First-principles data

| Compound | Theory | Remark | lg(kf/s⁻¹) at 200 °C, site-normalised, unit coverages | lg(kf/s⁻¹) at 300 °C, site-normalised, unit coverages | lg(kf/s⁻¹) at 400 °C, site-normalised, unit coverages | log₁₀(k_−1/s⁻¹), reverse step, per site with θ = 1 for each reacting adsorbate, T = 300 °C |
|---|---|---|---|---|---|---|
| the reaction Mo(Cp)* + H* → Mo* + CpH* on Mo(111) | harmonic transition-state theory on r2SCAN+rVV10//rev-vdW-DF2 | the same calculation in rev-vdW-DF2 missed its lab check on barriers; only an estimate, as no saddle converged | -11.2 | -7.1 | -4.2 | 5.7 |